crystal & symmetry & case & functional & remark & result \\
\hline
ZrAuGa & P6$_3$/mmc & - & r2SCAN meta-GGA & - & DOS within ~0.4 eV of E$_F$ 0.623 states/eV per atom; polycrystalline shear modulus in the Voigt-Reuss-Hill approximation 58.12 GPa; Young's modulus E in the Hill approximation 152.6 GPa; elastic stiffness c11 261.5 GPa; elastic stiffness c12 98.54 GPa; elastic stiffness c13 104.2 GPa \\
CrWB8 & Pmn21 & 2 + 2 superlattice & r2SCAN+rVV10 & - & DOS within ~0.4 eV of E$_F$ 0.111 states/eV per atom \\
Ta$_4$W$_2$TiAl & P4/mmm & 1/1 SL & r2SCAN meta-GGA & - & DOS within ~0.4 eV of E$_F$ 0.841 states/eV per atom \\
Zr$_2$SiGe & Pmc2$_1$ & 1/1 SL & MS-PBEl & - & DOS within ~0.4 eV of E$_F$ 0.297 states/eV per atom \\
In$_4$TeS & Cm & 1/1 SL & r2SCAN meta-GGA & - & DOS within ~0.4 eV of E$_F$ 0.269 states/eV per atom \\
Ti$_2$Ta$_2$Ru$_2$Co$_3$Ni$_3$ & R3m & 2/2 SL & DFT (PBEsol) & - & DOS within ~0.4 eV of E$_F$ 1.320 states/eV per atom \\
BaSrCu$_6$Si$_2$ & P$\bar{4}$m2 & 1/1 SL & MS-PBEl & - & DOS within ~0.4 eV of E$_F$ 0.413 states/eV per atom \\
Sr$_2$AgHgBi$_2$ & P3m1 & 2/2 SL & r2SCAN meta-GGA & - & DOS within ~0.4 eV of E$_F$ 0.221 states/eV per atom; polycrystalline shear modulus in the Voigt-Reuss-Hill approximation 17.89 GPa; Young's modulus E in the Hill approximation 46.29 GPa; Poisson's ratio ν$_H$ in the Hill approximation 0.294; aggregate compressional wave velocity V$_P$ 2.792 km/s; v$_t$ (polycrystal) 1.508 km/s \\
La$_2$PdPtGe$_4$ & Amm2 & 1/1 SL & r2SCAN meta-GGA & - & DOS within ~0.4 eV of E$_F$ 0.368 states/eV per atom \\
Ti4PdCu & Cmmm & - & vdW-DF-C09 & - & DOS within ~0.4 eV of E$_F$ 0.747 states/eV per atom \\
V$_{10}$PtRh & Pmmm & 1/1 SL & HSE06 hybrid DFT & - & DOS within ~0.4 eV of E$_F$ 0.518 states/eV per atom \\
AlGaSnBi$_2$ & P4/nmm & 1/1 SL & HSE06 hybrid DFT & - & DOS within ~0.4 eV of E$_F$ 0.439 states/eV per atom \\
Rh$_6$IrPt & P4/nmm & 2/2 SL & HLE17 & - & DOS within ~0.4 eV of E$_F$ 1.603 states/eV per atom \\
Au$_2$Al & Pnma & - & r2SCAN+SOC & - & DOS within ~0.4 eV of E$_F$ 0.199 states/eV per atom \\
AgCuAuBr4 & I-4 & - & GFN1-xTB (tight binding) & doubtful: it relaxed to a cell whose proportions differ from the given one's by over 8% & DOS within ~0.4 eV of E$_F$ 1.817 states/eV per atom \\
Ti$_4$Zn$_2$ON & Amm2 & 1/1 SL & DFT (PBEsol) & - & DOS within ~0.4 eV of E$_F$ 0.587 states/eV per atom \\